Calculated properties

1. LiHgBr3 (C2/m, monoclinic), +1% biaxial strain in the (001) plane: r2SCAN+rVV10 calculated smallest direct gap 2.259 eV
2. TiMo2Ga (P4/mmm, tetragonal): r2SCAN+SOC density of states within about 0.2 eV of the Fermi level 0.488 states/eV per atom
3. YMoGe (P4/nmm, tetragonal): hybrid DFT (HSE06) density of states within about 0.2 eV of the Fermi level 0.437 states/eV per atom, spin polarisation near the Fermi level -43.77 %, largest spin moment on one atom 0.197 μB
4. ordered RhBiSe0.75S0.25 (R3, rhombohedral), -0.8% uniaxial strain along [11-20]: DFT (r2SCAN) calculated smallest direct gap 0.838 eV
5. AgTaCl6 (R-3, rhombohedral), at 0.5 GPa: rev-vdW-DF2 lowest optical phonon at the zone centre (negative if imaginary) 46.14 cm⁻¹
6. Bi2SSe2 (R-3m, rhombohedral): M06-SX calculated smallest direct gap 1.038 eV
7. FeCoPd2P2 (P-4m2): hybrid DFT (HSE06) calculated band gap 0.0 eV
8. ordered Ga0.5In0.5As0.5P0.25Sb0.25 (P2, monoclinic): optPBE-vdW volume 28 Å³/atom
9. In6GaSbAs6 (R3m, rhombohedral): PET-OMAD-S (machine-learned potential) formation energy -0.2 eV/atom
10. ZnNi2Ga (P4/mmm, tetragonal): DFT (r2SCAN) formation energy -0.3 eV/atom
11. ZnTlInSnP4 (I-4, tetragonal): DFT (PBEsol) shear modulus (Hill average) 34.18 GPa, Young's modulus (Hill average) 87.51 GPa, highest zone-centre vibration of the computed cell 339.6 cm⁻¹, energy of mixing from ZnIn2SnP4 and ZnTl2SnP4 in the I-42m structure 0.601 meV/atom, Poisson's ratio (Hill average) 0.280, longitudinal speed of sound in a polycrystal 4.559 km/s
12. AsSb3Se2Te4 (R3m): rVV10 formation energy -0.1 eV/atom
13. ordered Ga0.25Al0.75As0.75Sb0.25 (P3m1, trigonal): hybrid DFT (HSE06) formation energy -0.5 eV/atom
14. BiSb3O8 (C2), +3% biaxial strain in the (001) plane, other dimensions held: DFT (r2SCAN) lowest optical phonon at the zone centre (negative if imaginary) 47.29 cm⁻¹, mean electronic relative permittivity 4.896, long-wavelength refractive index (mean over directions) 2.213
15. ordered Sc0.25Al0.75N (Amm2, orthorhombic), at 4 GPa: DFT (r2SCAN) calculated smallest direct gap 3.740 eV
16. Mg3Zn2Cu (Cmmm, orthorhombic): DFT (r2SCAN) density of states within about 0.2 eV of the Fermi level 0.273 states/eV per atom